crystal	symmetry	theory	remark	calculated energy gap [eV]
Mn6IrPtN2	P4/mmm	GGA-PBE	doubtful	0.00